First-principles data

At the hybrid DFT (HSE06) level, Sr4RhO6 (02-21) (No. 167) (top layer O (out of Sr2O2), then O and Sr2Rh, from the bulk band edges) shows an electron affinity of 3.75 eV.

At the hybrid DFT (HSE06) level, FeGa3 (111) (No. 136) (top layer Ga, then 2 Ga, from the bulk band edges) shows an electron affinity of 3.73 eV.

At the hybrid DFT (HSE06) level, the (01-120) surface of CdIn4As4S (R3m) (ending in CdIn4As4S over CdIn4As4S, from the bulk band edges) shows an electron affinity of 4.78 eV.

At the DFT (r2SCAN) level, a (0001) slab of Y2O2(CN2) (No. 194) (top layer O, then Y, from the bulk band edges) shows an electron affinity of 1.85 eV.

According to DFT (r2SCAN), Zn2SiO5 (100) (No. 44) (top layer 2 Zn, then 2 O, from the bulk band edges) has an electron affinity of 3.93 eV.

According to r²SCAN+rVV10, SrIn2Se4 (010) (No. 70) (top layer a half layer of Sr, then Se, In2Se2, Se, Sr and Se, from the bulk band edges) has an electron affinity of 2.64 eV.

At the DFT (r2SCAN) level, SrCu(SeO3)2 (100) (No. 15) (top layer O, then Se, from the bulk band edges) shows an electron affinity of 4.40 eV.

At the r²SCAN+U level, C2/c FeSiO3 clinopyroxene (010) (top layer FeO2, then Fe, from the bulk band edges) shows an electron affinity of 2.76 eV.

At the hybrid DFT (HSE06) level, K(NH3)2NH2 (110) (No. 20) (top layer H, then H and NH3, from the bulk band edges) shows an electron affinity of 0.67 eV.

At the r²SCAN+rVV10 level, InSb3S6 (100) (No. 11) (top layer S, then Sb, from the bulk band edges) shows an electron affinity of 4.00 eV.

According to DFT (r2SCAN), the (101) surface of SrBr2·H2O (Pnma) (ending in H over Br, O and H, from the bulk band edges) has an electron affinity of 1.09 eV.

According to hybrid DFT (HSE06), 6H-Ba3Cr2MoO9 (11-20) (top layer 2 O, then O, from the bulk band edges) has an electron affinity of 3.60 eV.

According to DFT (r2SCAN), BaNi2S4 (001) (No. 11) (top layer S, then 2 S, from the bulk band edges) has an electron affinity of 5.33 eV.

At the hybrid DFT (HSE06) level, Ba3BiRuIrO9 (110) (No. 9) (top layer a half layer of Ba2Bi2, then O, 2 O and 2 O, from the bulk band edges) shows an electron affinity of 2.12 eV.

According to hybrid DFT (HSE06), YBiO4 (001) (No. 13) (top layer O, then O and YBi, from the bulk band edges) has an electron affinity of 5.71 eV.

According to r²SCAN+U, the (10-10) surface of FePtSbO6 (P-31c) (ending in half a plane of Fe2O4 over PtSbO4, from the bulk band edges) has an electron affinity of 4.93 eV.